Within GGA-PBEsol, TiTaNbMo₆ (P312, #149) (+1.5% equibiaxial strain in (0001)) is found to have a density of states within about 0.2 eV of the Fermi energy of 0.731 states/eV per atom, a total energy per atom referenced to zero strain of 5.428 meV atom⁻¹ and a direction-averaged in-plane stress σip (positive for tension) of 4.182 GPa. Within rVV10, Mn₃FePd₄ (P4/mmm, #123) (remark: not the ground state) is found to have a density of states within about 0.2 eV of the Fermi energy of 0.655 states/eV per atom, a spin polarization P close to the Fermi level of -55.68 %, a Hill-averaged shear modulus GH of 53.39 GPa, a Hill Young's modulus EH of 142.0 GPa, a C11 of 207.6 GPa and a C12 of 72.98 GPa. Within GGA-PBEsol, Pu₂Co (P-62m, #189) (+3.6% equibiaxial strain in (0001)) is found to have a density of states within about 0.2 eV of the Fermi energy of 3.620 states/eV per atom, a spin polarization P close to the Fermi level of 71.24 %, a max. atomic spin moment ms of 4.823 μ_B, a total energy per atom referenced to zero strain of 5.182 meV atom⁻¹ and a direction-averaged in-plane stress σip (positive for tension) of 0.730 GPa. Within GGA-PBEsol, NbMoIr6 (P-6m2) is found to have a density of states within about 0.2 eV of the Fermi energy of 0.478 states/eV per atom.